Computed values

compound	symmetry	case	method	remark	result
monoclinic ordered Hf$_{0.5}$Zr$_{0.5}$O$_2$	P2$_1$	C$_{\mathrm{i}}$, chemically ordered alloy	DFT-r2SCAN	the spin is unsure; a lower state may be missing	number of unpaired electrons per defect of charge +4 0.0; number of unpaired electrons per defect of charge +2 0.0; number of unpaired electrons per defect of charge +1 1; number of unpaired electrons per defect of charge 0 0.0; number of unpaired electrons per defect of charge -1 1; number of unpaired electrons per defect of charge -2 0.0
Σ9 (221)[1-10] symmetric tilt grain boundary in rock-salt ZrN	-	-	DFT-r2SCAN	not checked against measurements	separation energy per unit area with respect to the crystal's relaxed free surfaces 3.02 J m-2; bulk work of separation W$_{sep}$ for the same planes as the GB 5.17 J m-2
Si-terminated IrSi(011) slab (axes b < a < c) carrying adsorbed CH$_3$CHNCH$_3$	-	-	detailed balance with unit sticking on optB88-vdW//rev-vdW-DF2	the same calculation in rev-vdW-DF2 missed its lab check on binding energies	log10 k$_{des}$ (s⁻¹) at 200 °C 0.1; log10 k$_{des}$ (s⁻¹) at 300 °C 3.0; log10 k$_{des}$ (s⁻¹) at 400 °C 5.1
monoclinic (P21/c) ZrO2 with Ce on 6.25% of the cation sites, with the dopants filling adjacent cation planes in turn, normal to the polar phase's b axis	-	stress-free, Zr30Ce2O64 cell	r2SCAN+rVV10	not checked against measurements	theoretical E$_{gap}$ (counting any defect levels) 2.5 eV
O vacancy with added S near the amorphous Al$_2$O$_3$/amorphous InGaZnO$_4$ interface	-	0.2 Å deep in a-InGaZnO$_4$, measured from interface 1	DFT-HSE06	one site in one model	integrated spin density in charge state +3 1 μ_B; nearest-neighbor distance of the S atom, to O, charge state +3 1.556 Å; IAO atomic charge of S for the defect in charge state +3 0.38 e; max. Hirshfeld spin per atom (S, q = +3) 0.55 μ_B
clean Cu(111)	-	tetrakis(tert-butoxo)hafnium adsorbed on a full inhibitor layer of aniline (bound by aniline → C6H6N* + ½ H2; 5.4 per nm²), slab cell with a surface area of 1.48 nm²	transition-state theory on optB88-vdW//r2SCAN+rVV10	not checked against measurements; with estimated vibrations	log10[k$_{des}$,mol (s⁻¹)] at 150 °C 10.0; log10[k$_{des}$,mol (s⁻¹)] at 250 °C 12.1
reaction 2 Ni2Si(s) + Si2H6(g) → 4 NiSi(s) + 3 H2(g)	-	-	rev-vdW-DF2	not checked against measurements	ΔE$_{elec}$ of reaction -1.30 eV; Gibbs reaction energy at 200 °C, all gases at 1 bar each -2.25 eV; Gibbs reaction energy at 300 °C, all gases at 1 bar each -2.41 eV; Gibbs reaction energy at 400 °C, all gases at 1 bar each -2.59 eV
clean Ru(0001)	-	surface Ru atom (bonded to 9 Ru, and to 2 C of the adsorbate; 0.1 Å above the adsorbate-free surface's top heavy atom) beside intact adsorbed imidazole, adsorption density 0.99 nm⁻²	r2SCAN on r2SCAN+rVV10 geometries	-	Bader effective charge of ruthenium in the ground state 0.05 e; Bader charge of Ru with the core hole (hole charge included) -0.24 e
1T-CoTe$_2$	-	geometry optimized at the r²SCAN level	r2SCAN + spin-orbit coupling + Boltzmann transport with a constant mean free path	not checked against measurements; without dispersion, so weakly bound layers or chains may lie too far apart	three-axis-averaged transverse orbital Δρ/ρ(0) at Bℓ = 100 T nm (ℓ the mean free path) 0.26 %; three-axis-averaged transverse orbital Δρ/ρ(0) at Bℓ = 1000 T nm (ℓ the mean free path) 14 %; longitudinal orbital MR (three-axis average, field × mean free path = 100 T nm) 0.23 %; longitudinal orbital MR (three-axis average, field × mean free path = 1000 T nm) 13 %
interstitial O near the interface of amorphous Al2O3 on amorphous InGa3Zn2O8	-	2.9 Å into the amorphous Al2O3 from interface 2, bonded to 4 Al at charge +2, bonded to 3 Al at charge -2	DFT-HSE06	one site in one model; a metastable level; the glass itself may hold the carrier; this method missed its lab check	E$_t$ − E$_v$ (+1/0), a-InGa$_3$Zn$_2$O$_8$ 0.48 eV; trap level (+1/0) below E$_C$ of a-InGa$_3$Zn$_2$O$_8$ 2.38 eV; E$_t$ − E$_v$ (+1/0), a-Al$_2$O$_3$ 0.16 eV; trap level (+1/0) below E$_C$ of a-Al$_2$O$_3$ 5.28 eV; E$_t$ − E$_v$ (0/-1), a-InGa$_3$Zn$_2$O$_8$ 2.09 eV; trap level (0/-1) below E$_C$ of a-InGa$_3$Zn$_2$O$_8$ 0.77 eV
NH$_2$- and NH-covered beta-phase Si$_3$N$_4$(0001) (6.0 and 6.0 per nm², respectively)	-	surface N atom (bonded to 2 H and Si, and to Hf of the adsorbate; donating an H bond to N; 0.1 Å above the adsorbate-free surface's top heavy atom; one of 3 alike) beside the adsorbed product of the step Hf-N-H* + BCl3 → Hf-N-BCl2* + HCl (earlier: HfCl4 binds at N-H and loses Cl as HCl, then NH3 replaces the grafted group's Cl with NH2, releasing HCl (three times)), adsorption density 0.67 nm⁻²	r2SCAN+rVV10	the product may have lower forms	shortest N-H bond distance 1.01 Å; largest bonded N–H distance 1.02 Å; d(N–Si) 1.76 Å; surface–adsorbate N–Hf bond length 2.61 Å; H···N hydrogen-bond length (as donor) 2.13 Å
thermal ALD of Mo on Mo(321) from MoF6, then B2H6	-	doses: 10 Pa for 2 s then 100 Pa for 10 s, with 5 s purges	a mean-field microkinetic model on r2SCAN+rVV10//rev-vdW-DF2 (worse than guessing on published processes)	this model missed its lab check; every site acts as a step edge in the model; saturation is unsure, as dense layers rebuild the surface	bottom of the ALD process temperature window, scan of 50–400 °C 150 °C; T$_{max}$ of the ALD window (temperature scan from 50 to 400 °C) 400 °C
Ge(GeH$_3$)F$_2$-GeH$_3$ + F⁻ reaction in water (Ge-Ge cleavage, Ge cluster model)	-	3 additional explicit water molecules, 1 M etchant, associative mechanism	ωB97M-V/SMD//B3LYP-D4	this method missed its lab check	Gibbs free energy of the fourth transition state (H transfer) relative to the separated reactants at 25 °C 114.2 kJ mol⁻¹; free energy of the product complex with respect to the isolated reactants at 25 °C -10.7 kJ mol⁻¹
the gas-phase reaction MoI3 → MoI2 + I	-	-	r2SCAN-D4//PBE0-D3(BJ)	not checked against measurements	molar reaction enthalpy at 298 K 255.8 kJ mol⁻¹
isolated neutral C–O atom pair	-	lowest-energy state found, separate α and β spatial orbitals	scalar-relativistic MP2	unlike r2SCAN's	net number of unpaired electrons at 0.25 Å 0.00; net number of unpaired electrons at 0.3 Å 0.00
O-site N in amorphous In-Zn mixed oxide ([In]:[Zn] = 2:1)	-	site: O, original bonds: In 2.10/2.18/2.26/2.26 Å, Fermi level: CBM, reference states: ½N$_2$ and ½O$_2$	DD-PBE0	a learned potential made the glass; not checked against measurements, and a related check on crystals missed; a single hole may be bound too weakly; one site in one model	defect formation energy, q = 0 4.91 eV
monoclinic ZrO$_2$	-	H$_{\mathrm{i}}$-C$_{\mathrm{O}}$ complex, charge +3, at a 3-fold site of O, C1 symmetry, local vibrational mode: the 3rd highest of 5, a bend or wag of H across its bond to C	DFT-r2SCAN	-	ω$_{harm}$ 1157 1/cm; harmonic wavenumber ν̃ with the defect's carbon-12 atom replaced by carbon-13 1149 1/cm; harmonic wavenumber after ¹⁶O → ¹⁸O isotopic substitution of one oxygen atom 1.46 Å from the defect's carbon 1153 1/cm
hydroxylated α-Al2O3(0001), with 15.3 bridging OH per nm²	-	band of the O-H stretch of weakly hydrogen-bonded OH bonded to two Al (2 modes per cell) at the reacting site after the step O-H* + SiMe3(NMe2) → O-SiMe3* + HNMe2, 1.4 nm² cell	DFT-PBEsol	such values missed their lab check in r2SCAN+rVV10; the product may have lower forms	intensity-weighted band centre (harmonic) 3716 1/cm
Si(100)-(2×1)-H phase with all dimers doubly occupied as H–Si–Si–H	-	band of the rock of CH3 bonded to C (mixed with the C-C stretch of CH3 bonded to C; the higher in wavenumber of 2 such; one mode per cell) at the reacting site after the step Si-H* + Hf(NEtMe)4 → Si-NEtMe* + HfH(NEtMe)3, A$_{cell}$ = 1.2 nm²	DFT-PBEsol	not checked against measurements; the product may have lower forms; rough, from few k-points	in-plane IR intensity per cell (x + y) 1.1 km/mol
non-crystalline In-Ga oxide of metal composition In:Ga = 1:1	-	Ga atom (bonded to 4 O; 3.91 Å from the defect) at an O vacancy holding two H (charge +2; as one H on metal and a hydroxyl; the missing O was bonded to 1 In and 2 Ga; nearest metals Ga at 1.8 Å, Ga at 1.9 Å, In at 2.4 Å, Ga at 3.4 Å and In at 3.8 Å)	DFT-r2SCAN	such values missed their lab check; a learned potential made the glass	⁷¹Ga NMR quadrupolar coupling parameter C_Q 24.8 MHz; quadrupole asymmetry parameter η 0.21
amorphous multicomponent oxide with In, Ga and Zn cations in a mole ratio of 5:1:6	-	O atom (of a hydroxyl; neighbours Zn at 2.06 Å (which has 4 O), Zn at 2.11 Å (4 O), In at 2.25 Å (6 O); H at 1.001 Å; 1.0 Å from the defect) at interstitial H (charge +1; as a hydroxyl; nearest metals Zn at 2.4 Å, Zn at 2.5 Å, In at 2.5 Å, Zn at 2.5 Å and Ga at 2.6 Å), broadening width 1 eV, energies corrected to reproduce the experimental peak in ZnO	r2SCAN with a full core hole	not checked against measurements; a learned potential made the glass	σ$_{peak}$ (O K-edge absorption, 1st of 2 peaks) 0.87 Mb; O K-edge XAS peak cross-section (peak 2 of 2) 1.56 Mb
elementary step WBr5* + Zn* → WBr4* + ZnBr* on W(110)	-	-	rev-vdW-DF2	this method missed its lab check; only an estimate, as no saddle converged	transition-state energy relative to the separately adsorbed reactants 0.28 eV
wurtzite polymorph of AlN with 2.08 vacancies per 100 cation sites charge-balanced by 2.08 vacancies per 100 N sites	-	Al$_{47}$N$_{47}$ supercell, cell shape and volume relaxed to zero stress	DFT (LDA)	the same calculation in r2SCAN+rVV10 missed its lab check	high-frequency dielectric constant perpendicular to the c axis 4.59; ion-clamped dielectric constant parallel to c 4.71
orthorhombic BaNi$_2$Si$_2$	Cmcm	relaxed using the r2SCAN functional, b the shortest axis and c the longest	r2SCAN + spin-orbit coupling	-	ballistic conductance per unit area across the (111) plane 0.309 ×10¹⁵ S/m²